{"formula": "L10 VRh", "case": "Nb incorporated on the Rh sublattice, substituted fraction x = 1/16", "xc": "HSE06", "density of states within about 0.4 eV of the Fermi level [states/eV per atom]": 0.540}
{"formula": "Ge1 Ir1 Se1", "sg": "P21, #4", "xc": "PET-OMAD-S (machine-learned potential)", "formation energy [eV/atom]": -0.4}
{"formula": "dicalcium cuprate (Ca2CuO3)", "sg": "Immm, #71", "xc": "SOGGA", "density of states within about 0.4 eV of the Fermi level [states/eV per atom]": 0.131}
{"formula": "(11-20) B2 Ga1 P2 Sb1 surface", "sg": "P3m1, #156", "case": "3.6 Å thin film", "xc": "HSEsol", "electron affinity [eV]": 3.9}
{"formula": "Ag1 Pt6 Sn1", "sg": "P4/mmm, #123", "case": "Li incorporated on the Ag sublattice, substituted fraction x = 1/4", "xc": "LDA", "remark": "doubtful: it includes the strain energy of another functional's geometry", "substitution energy [eV]": -1.8}
{"formula": "(110) Al1 Ru1 Ta1 V1 surface", "sg": "F-43m, #216", "case": "8.7 Å thin film", "xc": "PBEsol", "magnetic moment [μB/atom]": 0.5}
{"formula": "magnesium acetylide (MgC2)", "sg": "P42/mnm, #136", "case": "Ba incorporated on the Mg sublattice, substituted fraction x = 1/8", "xc": "r2SCAN", "calculated widest gap near the Fermi level [eV]": 2.425, "calculated gap between filled and empty levels [eV]": 2.425}
{"formula": "In2 S1 Sc2", "sg": "R-3m, #166", "case": "neutral O interstitial, 35-atom supercell, elemental reference states", "xc": "optPBE-vdW", "remark": "doubtful: it includes the strain energy of another functional's geometry", "formation energy [eV]": -3.9}
{"formula": "Nb2 S7 Se1 Sn2", "sg": "P3m1, #156", "case": "Ga incorporated on the Nb sublattice (next to 3 S and 3 Se), substituted fraction x = 1/6", "xc": "rVV10", "substitution energy [eV]": 1.7}
{"formula": "Ta2W4Mo", "sg": "Cm", "case": "(010) surface, 4.5 Å film", "xc": "PBEsol", "density of states within about 0.2 eV of the Fermi level [states/eV per atom]": 1.078}
{"formula": "tetragonal strontium molybdate", "case": "Co incorporated on the Mo sublattice, with 25% cobalt", "xc": "AM05", "calculated widest gap near the Fermi level [eV]": 1.280, "calculated gap between filled and empty levels [eV]": 0.000}
{"formula": "As2 Au1 Ba1 Pt1", "sg": "P4/nmm, #129", "case": "neutral Au-site vacancy, 30 atoms per supercell", "xc": "r2SCAN", "mean outward shift of the defect site's first shell of neighbours [Å]": 0.099, "largest shift of a host atom [Å]": 0.193}